DFT results

Compound & Space group & Method & Formation energy [eV atom⁻¹] \\
\hline
CoScVS4 & P4122 & r2SCAN+rVV10 & -1.35 \\